Computed values

| crystal | space group | case | method | remark | result |
|---|---|---|---|---|---|
| Mg2HfTiN4 | No. 2 | P-1 atomic arrangement | DFT (r2SCAN) | doubtful: the cells may differ in a second way, such as a distortion that only some of them made, so their differences needn't come from the stated change | hole mass (harmonic mean over directions) 0.450 m_e; energy relative to the P2/m order -3.922 meV/atom |
| NaCdAsO4 | No. 82 | - | DFT (LDA) | - | hole mass (harmonic mean over directions) 5.521 m_e |
| InAlO3 | No. 161 | - | mBJ | - | hole mass (harmonic mean over directions) 2.992 m_e |
| fcc argon | - | at 2 GPa | r²SCAN+rVV10 | doubtful | hole mass (harmonic mean over directions) 1.725 m_e |
| Zn2Cd2SSeTe2 | Amm2 | - | DFT (PBEsol) | - | hole mass (harmonic mean over directions) 0.152 m_e |
| LiLa2FeO6 | R-3 | -3% biaxial strain in the (11-20) plane, other dimensions held | HSEsol | not the ground state | hole mass (harmonic mean over directions) 1.268 m_e; largest spin moment on one atom 2.619 μB |
| K2BaTa2O7 | No. 139 | - | HLE17 | - | hole mass (harmonic mean over directions) 2.112 m_e |
| Na2H4InO4F | No. 129 | - | DFT (r2SCAN) | doubtful | hole mass (harmonic mean over directions) 5.017 m_e |
| Mg2Sn2SiO8 | No. 12 | - | DFT (PBEsol) | - | hole mass (harmonic mean over directions) 2.190 m_e |
| ZnGaNO | No. 29 | under uniaxial strain of +1.5% in the [100] direction | DFT (r2SCAN) | - | hole mass (harmonic mean over directions) 0.478 m_e; energy relative to the unstrained cell 1.747 meV/atom; uniaxial stress, positive in tension 3.200 GPa |
| Al2CF2 | No. 166 | - | r²SCAN+D3(BJ) | doubtful | hole mass (harmonic mean over directions) 0.546 m_e |
| potassium tetrachloroplumbate(II) | No. 12 | - | WC | - | hole mass (harmonic mean over directions) 1.176 m_e; shear modulus (Hill average) 8.23 GPa; Young's modulus (Hill average) 21.24 GPa; Poisson's ratio (Hill average) 0.290; longitudinal speed of sound in a polycrystal 2.910 km/s |
| WMo2S2Se4 | No. 8 | - | GFN1-xTB (tight binding) | doubtful: it relaxed to a cell whose proportions differ from the given one's by over 8% | hole mass (harmonic mean over directions) 1.035 m_e; shear modulus (Hill average) 31.58 GPa; Young's modulus (Hill average) 78.82 GPa; Poisson's ratio (Hill average) 0.248 |
| GaScO3 | No. 160 | - | DFT (r2SCAN) | - | hole mass (harmonic mean over directions) 0.744 m_e |
| C8H6Cl4 | No. 2 | - | r²SCAN+D3(BJ) | doubtful | hole mass (harmonic mean over directions) 4.651 m_e |
| Sr4Sb2O | No. 107 | - | SCAN | - | hole mass (harmonic mean over directions) 0.312 m_e |
| Na6AsPS8 | No. 6 | - | DFT (r2SCAN) | doubtful | hole mass (harmonic mean over directions) 4.710 m_e |
| germanium monoxide | No. 64 | - | DFT (LDA) | - | hole mass (harmonic mean over directions) 1.008 m_e |
| CBrAs | No. 160 | -1.5% equibiaxial strain in (0001) | TASK | - | hole mass (harmonic mean over directions) 1.573 m_e |
| potassium tetratitanate | No. 12 | +2.4% uniaxial deformation along [010], cell otherwise fixed | DFT (PBEsol) | - | hole mass (harmonic mean over directions) 4.429 m_e; energy relative to the unstrained cell 4.853 meV/atom; uniaxial stress, positive in tension 4.790 GPa |
| Rb3AlF6 | No. 139 | - | rSCAN | doubtful | hole mass (harmonic mean over directions) 7.466 m_e |
| Au2ZnSiSe4 | No. 31 | under uniaxial strain of -1% in the [001] direction | DFT (r2SCAN) | doubtful | hole mass (harmonic mean over directions) 0.647 m_e |
| ScIn3AlN5 | No. 44 | - | mTASK | - | hole mass (harmonic mean over directions) 0.713 m_e |
| Pb2CdO3 | No. 139 | - | DFT (LDA) | - | hole mass (harmonic mean over directions) 0.433 m_e |
| sodium bismuth titanate | No. 15 | - | AM05 | - | hole mass (harmonic mean over directions) 3.528 m_e |
| Mg2WMoN4 | No. 187 | - | AM05 | - | hole mass (harmonic mean over directions) 0.391 m_e |
| Y4S3O4 | Amm2 | at 4.5 GPa | DFT (PBEsol) | - | hole mass (harmonic mean over directions) 0.892 m_e |
| Mn4Si7 | No. 116 | under uniaxial strain of -0.8% in the [001] direction | DFT (PBEsol) | - | hole mass (harmonic mean over directions) 1.870 m_e; energy relative to the unstrained cell 0.844 meV/atom; uniaxial stress, positive in tension -2.929 GPa |
| gallium dibromide | No. 8 | using the GaI2 cell parameters | r²SCAN+rVV10 | doubtful: two programs disagree under rev-vdW-DF2 | hole mass (harmonic mean over directions) 1.960 m_e |
| Cs2InBiI6 | R3 | +1.5% shear strain between [1-100] and [0001] | optB88-vdW | doubtful: the cells may differ in a second way, such as a distortion that only some of them made, so their differences needn't come from the stated change | hole mass (harmonic mean over directions) 0.072 m_e |
| C10H8Br2F2N2Pt | No. 2 | at 0.5 GPa | r²SCAN+D3(BJ) | doubtful | hole mass (harmonic mean over directions) 4.259 m_e |
| wurtzite magnesium telluride | - | under uniaxial strain of -4.5% in the [11-20] direction | DFT (r2SCAN) | - | hole mass (harmonic mean over directions) 0.533 m_e; energy relative to the unstrained cell 8.777 meV/atom; uniaxial stress, positive in tension -1.888 GPa |